Q: What does r2SCAN give for an O atom (bonded to 1 In, 1 Ga and 1 Zn; 3.78 Å from the defect) at an O vacancy holding one H (charge +1; as H on metal; the missing O was bonded to 3 Ga; nearest metals Ga at 1.9 Å, Ga at 2.3 Å, Ga at 2.3 Å, Zn at 2.5 Å and Ga at 3.4 Å) in non-crystalline In–Ga–Zn oxide with [In]:[Ga]:[Zn] = 1:2:1 (remark: not checked against measurements; a learned potential made the glass; without the cell's charged background, about 0.2 eV higher per unit of positive charge; with the core hole its sign may differ)?
A: The initial-state O 1s binding-energy shift (relative to its element's mean in the defect-free film) is 0.10 eV and the initial-state O 1s binding-energy shift (relative to the same atom without the defect) is 0.07 eV.

Task: estimate the r2SCAN+rVV10 result for EtI adsorbed on β-Si3N4(0001) with 6.0 NH2 and 6.0 NH per nm² (undissociated, 0.67 molecules/nm²).
Answer: shortest nonbonded distance from adsorbate I to surface H 3.25 Å, largest change in I-C bond length on adsorption 0.010 Å, largest change in C-H bond length on adsorption 0.005 Å and largest change in C-C bond length on adsorption -0.001 Å

Q: What does r2SCAN+rVV10 give for rocksalt Al0.67Sc0.33N co-doped with 4.17% Mg on the cation sublattice and 4.17% O on the anion sublattice (cell and ions relaxed to zero stress, single Al30Sc16Mg2N46O2 SQS cell)?
A: The volume per cation site is 18.82 Å³.

Task: estimate the ωB97M-V/SMD//B3LYP-D4 result for the cleavage by aqueous HF of the Si–N bond of Si(NH2)2-NH in cyclic Si(NH2)2NH(SiH2NH)2, a cluster model for silicon nitride (3 additional explicit H₂O, etchant at 1 mol L⁻¹, associative reaction path) (remark: this method missed its lab check; probably overstates the barrier, as another protonated group would leave first; ωB97M-V's Si-N barriers are far below those from measured etch rates).
Answer: gas-phase electronic part of the Gibbs energy barrier at 25 °C 28.5 kJ/mol, continuum solvation part of the Gibbs energy barrier at 25 °C 38.0 kJ/mol, zero-point part of the Gibbs energy barrier at 25 °C -18.4 kJ/mol, thermal enthalpy part of the Gibbs energy barrier at 25 °C 1.3 kJ/mol and entropic (-TΔS) part of the Gibbs energy barrier at 25 °C -3.5 kJ/mol

Q: What does B2GP-PLYP-D3(BJ)//ωB97X-D3(BJ) give for gaseous Ir(O2CH)2⁻ (singlet, anion of: bis(formato)iridium) (remark: a ground state's spin is unsure)?
A: The electronic energy of the triplet relative to the singlet is 0.10 eV.

Q: What does optB88-vdW//rev-vdW-DF2 give for CH4 adsorbed on the Rh(211) surface (remark: the same calculation in rev-vdW-DF2 missed its lab check)?
A: The adsorption energy (negative if bound) is -0.25 eV.

Q: What does rev-vdW-DF2 give for CH3CH(a) → CH3C(a) + H(a) on the Si-terminated (110) face of Mo3Si (remark: this method missed its lab check)?
A: The activation barrier from the adsorbed reactant is 0.41 eV.

Task: estimate the r2SCAN result for an additional rhodium atom in the amorphous SiO2 matrix (charge state +3, averaged over the lowest-energy site in each cell) (remark: a learned potential made the glass).
Answer: Bader charge of Rh 1.41 e and net spin moment 1 μB

Q: What does ωB97M-V/SMD//B3LYP-D4 with no outer waters give for Cu(H2O)4+ + NH3 = Cu(NH3)(H2O)2+ + 2 H2O (in water) (remark: this method missed its lab check; the method's mean absolute error on like measurements is 8.1 log units)?
A: The log10 of the binding constant at 25 °C is 9.1 and the standard Gibbs energy of reaction at 25 °C is -51.7 kJ/mol.

Task: estimate the PBE0-D3(BJ)/SMD//B3LYP-D4 result for aqueous-phase Si–N bond scission via acidic hydrolysis with H3O⁺ at the Si(NH2)2-NH site of a Si(NH2)2NH(SiH2NH) ring cluster representing silicon nitride (3 additional explicit water molecules, 1 M etchant, associative pathway, not the lowest path found) (remark: this method missed its lab check; ωB97M-V's Si-N barriers are far below those from measured etch rates).
Answer: Gibbs energy barrier at 25 °C (largest rise from the reactants or any minimum reached first) 18.8 kJ/mol

Task: estimate the r2SCAN with a full core hole result for an O atom (neighbours Zn at 1.99 Å (which has 4 O), Zn at 2.00 Å (4 O), Ga at 2.06 Å (5 O), In at 2.25 Å (5 O); 2.3 Å from the defect) at an O vacancy (charge +2; the missing O was bonded to 1 In, 1 Ga and 2 Zn; nearest metals Zn at 1.8 Å, Zn at 1.8 Å, Ga at 2.7 Å, In at 3.0 Å and Zn at 3.0 Å) in melt-quenched amorphous InGaZnO4 (quench rate 3 K/ps) (broadened by 1 eV, energy scale aligned to the experimental peak of ZnO) (remark: such values missed their lab check; a learned potential made the glass; includes a lasting rearrangement of the glass).
Answer: onset of the O K-edge absorption (where the cross-section reaches 0.25 Mb) 531.81 eV, centroid of the O K-edge absorption (over 528 to 548 eV) 538.37 eV, peak energy of the O K-edge absorption (1st of 3 peaks) 533.6 eV, peak energy of the O K-edge absorption (2nd of 3 peaks) 536.2 eV and peak energy of the O K-edge absorption (3rd of 3 peaks) 540.6 eV

Q: What does r2SCAN give for zinc interstitial in hydrogenated SiCN glass, 39 at.% hydrogen (E_F halfway between the valence and conduction band edges) (remark: not checked against measurements; the glass is a bond-switching model; no lower charge was tried)?
A: The most stable charge state is 0.00 e.

Q: What does scalar-relativistic CCSD(T) give for an isolated Zn⁰–Se⁰ atom pair (head-on approach along the lowest potential curve found, at the stated c.m. energy) (remark: not checked against measurements)?
A: The distance of closest approach (at 1000 eV) is 0.582 Å and the distance of closest approach (at 3000 eV) is 0.4046 Å.

Q: What does CCSD(T)//PBE0-D3(BJ) give for the gas-phase reaction GaH2(NHMe) → GaH + MeNH2 (remark: not checked against measurements)?
A: The reaction enthalpy at 298 K is 114.6 kJ/mol.

Task: estimate the binary-encounter-Bethe (BEB) theory on Hartree-Fock orbitals with an ωB97M-V threshold result for gaseous [NbCl5]2 (name: niobium pentachloride dimer) (remark: not checked against measurements; Hartree-Fock's electronic state may differ from DFT's).
Answer: total electron-impact ionization cross section at 100 eV 35.0 Å², total electron-impact ionization cross section at 200 eV 27.5 Å², total electron-impact ionization cross section at 500 eV 16.0 Å² and total electron-impact ionization cross section at 1000 eV 9.64 Å²

Q: What does LDA give for polar orthorhombic (Pca21) ZrO2 with La on 6.25% of the cation sites and H on 3.12% of the anion sites (cell and ions relaxed to zero stress, single Zr30La2O62H2 SQS cell) (remark: not checked against measurements)?
A: The mean optical permittivity is 5.49.

Task: estimate the RPBE result for O interstitial at the Σ3 (112)[1-10] symmetric tilt grain boundary in CsCl-type IrAl (Γ = 1/0.88 atoms/nm²) (remark: not checked against measurements).
Answer: segregation energy from an interstitial site in bulk IrAl (negative if bound) (most stable site) -1.79 eV

Task: estimate the harmonic transition-state theory on RPBE//rev-vdW-DF2 result for CCHCHCHC* dissociation into CHCHCHC* and C* on the Al-terminated γ-TiAl(110) surface.
Answer: log10 of the forward rate constant in s⁻¹ (200 °C) -4.4, log10 of the forward rate constant in s⁻¹ (300 °C) -1.5, log10 of the forward rate constant in s⁻¹ (400 °C) 0.6 and log10 of the backward rate constant in s⁻¹ (300 °C, per site at unit coverages) 1.7

Q: What does LAK + Boltzmann transport with a constant mean free path give for La3Sn4 in #63 (r2SCAN-relaxed structure, a < b < c) (remark: the same calculation in r2SCAN missed its lab check)?
A: The apparent carrier density from the size of the mean Hall coefficient at 295 K is 0.627 ×10²² cm⁻³ and the Hall mobility at 295 K per nm of mean free path is 2.65 cm²/(V s).

Task: estimate the DD-r2SCAN result for Na(Ga) in β-Ga2O3 in #12 (minimum-energy configuration at every charge state) (remark: not checked against measurements).
Answer: transition level above valence band (-1/-2) 2.22 eV, pressure coefficient of the transition level's height above the valence band (-1/-2) -1 meV/GPa and pressure coefficient of the transition level's depth below the conduction band (-1/-2) 45 meV/GPa

Q: What does PBEsol give for a single Si adatom on Ir(111) (remark: not checked against measurements)?
A: The adsorption energy from the free atom (negative if bound) is -6.160 eV.

Q: What does HSE06-D3(BJ)//r2SCAN+rVV10 with a ωB97M-V cluster correction give for the reaction Si-H* + AlMe2(OiPr) → Si-Me* + AlHMe(OiPr) (ligand's swap with surface hydrogen) on H-terminated Si(100)-(2×1) with one H per dimer atom (cell area 1.18 nm²) (remark: not checked against measurements)?
A: The adsorption energy before reaction (negative if bound) is -0.61 eV, the reaction energy (from the separated reactants to the separated products) is -0.02 eV, the reaction energy (from the separated reactants to the adsorbed products, before desorption) is -0.43 eV and the desorption energy of the gaseous product is 0.41 eV.

Q: What does optB88-vdW//rev-vdW-DF2 give for the reaction Mo(CH2CHCH2)Cp(CO)2* + H* → MoCp(CO)2* + CH3CHCH2* on Mo(110) (remark: this method puts whole depositions too far uphill)?
A: The reaction energy (each species adsorbed separately) is -0.72 eV.

Task: estimate the rev-vdW-DF2//r2SCAN+rVV10 result for N2 on the chlorinated monoclinic HfO2(-111) slab, terminal Cl at 2.3 nm⁻² and bridging Cl at 6.9 nm⁻² (undissociated, 0.76 molecules/nm²) (remark: not checked against measurements).
Answer: adsorption energy (negative if bound) -0.11 eV